DFT results

Q: What does r²SCAN give for NaCuO2 (C2/m) (at 600 K)?
A: The frequency below which heat is carried in 100 nm grains (50%) is 134 cm-1 and the frequency below which heat is carried in 100 nm grains (90%) is 323 cm-1.

Task: estimate the r2SCAN with spin–orbit coupling result for holes in ZnBeTe2 (Pmn21).
Answer: highest power factor over relaxation time (300 K) 3.7 ×10¹⁰ W/(m K² s), highest power factor over relaxation time (600 K) 13 ×10¹⁰ W/(m K² s) and highest power factor over relaxation time (900 K) 24 ×10¹⁰ W/(m K² s)

Task: estimate the HSE result for p-type conduction in monoclinic holmium oxysulfate (C2/c, No. 15).
Answer: highest power factor over relaxation time (300 K) 43 ×10¹⁰ W/(m K² s), highest power factor over relaxation time (600 K) 57 ×10¹⁰ W/(m K² s) and highest power factor over relaxation time (900 K) 56 ×10¹⁰ W/(m K² s)

Task: estimate the r2SCAN with spin–orbit coupling result for p-type conduction in hexagonal AuInS2 (P63/mmc, No. 194) (remark: The undoped crystal's own electrons and holes change the coefficient by 10 μV/K or more up to 10¹⁸ per cm³ at 900 K, and the second set's often at heavier doping and lower temperature too. Those values hang on the gap, and on giving electrons and holes the same relaxation time. r2SCAN usually makes a gap too narrow. HSE06 gives these bands a gap of 1.82 eV).
Answer: Seebeck coefficient at 300 K (doping 1e+18 per cm³) 665 μV/K, Seebeck coefficient at 300 K (doping 1e+19 per cm³) 467 μV/K, Seebeck coefficient at 300 K (doping 1e+20 per cm³) 268 μV/K and Seebeck coefficient at 300 K (doping 1e+21 per cm³) 83 μV/K